PbNiSi2O6 (C2/c) | r2SCAN+U | density: 5.92 g/cm³ | energy above competing phases: 20 meV/atom
Cs2Pt3S4 (Fmmm) | r2SCAN+rVV10 | density: 6.90 g/cm³ | energy above competing phases: -18 meV/atom | cohesive energy: 4.46 eV/atom
LaB3O6 (Cc) | r²SCAN | density: 5.08 g/cm³ | energy above competing phases: 67 meV/atom | cohesive energy: 6.87 eV/atom; vs experiment: LaB3O6 (C2/c): density 4.2 g/cm³ (single crystal, X-ray density, X-ray diffraction)
In<sub>2</sub>ICl (#38) | r²SCAN | density: 4.75 g/cm³ | energy above competing phases: 37 meV/atom | cohesive energy: 2.56 eV/atom
P<sub>2</sub>Se<sub>3</sub> (#8) | vdW-DF3-opt2 | density: 4.02 g/cm³
MoN (P63/mmc) | r²SCAN | density: 9.14 g/cm³ | cohesive energy: 5.71 eV/atom | states at Fermi level: 0.34 per eV per atom; vs experiment: MoN (hexagonal): density 9.18 g/cm³ (theoretical density)
Nb3V3Sn2 (R32) | GGA-PBE | density: 8.10 g/cm³ | energy above competing phases: 26 meV/atom | cohesive energy: 5.52 eV/atom | states at Fermi level: 1.67 per eV per atom
Mn<sub>2</sub>CuO<sub>4</sub> (#74) | r2SCAN+U | density: 5.25 g/cm³ | energy above competing phases: 29 meV/atom; vs experiment: Mn2CuO4 (Fd-3m): density 5.01 g/cm³
NiLa<sub>3</sub>Sb<sub>6</sub> (#12) | r²SCAN | density: 6.96 g/cm³ | energy above competing phases: 43 meV/atom | cohesive energy: 4.11 eV/atom | states at Fermi level: 0.47 per eV per atom
Al<sub>4</sub>Mo<sub>2</sub>Er (#139) | r²SCAN | density: 6.51 g/cm³ | energy above competing phases: 3 meV/atom | states at Fermi level: 0.44 per eV per atom
GeSiO<sub>4</sub> (#152) | GGA-PBE | density: 3.31 g/cm³ | energy above competing phases: 23 meV/atom | cohesive energy: 5.63 eV/atom
Ti<sub>2</sub>Ac<sub>2</sub>O<sub>7</sub> (#36) | r²SCAN | density: 7.51 g/cm³ | energy above competing phases: -23 meV/atom | cohesive energy: 6.94 eV/atom
GaZrNi<sub>2</sub> (#166) | r²SCAN | density: 8.25 g/cm³ | cohesive energy: 5.00 eV/atom | states at Fermi level: 0.63 per eV per atom
Ti<sub>2</sub>MgPbO<sub>6</sub> (#148) | r2SCAN+rVV10 | density: 5.50 g/cm³ | energy above competing phases: 38 meV/atom | cohesive energy: 6.09 eV/atom
CaPd3Ge2 (P6/mmm) | r²SCAN | density: 7.72 g/cm³ | cohesive energy: 4.35 eV/atom | states at Fermi level: 0.43 per eV per atom
TaCo2B4 (P42/nmc) | r²SCAN | density: 9.70 g/cm³ | cohesive energy: 6.48 eV/atom | states at Fermi level: 0.318 per eV per atom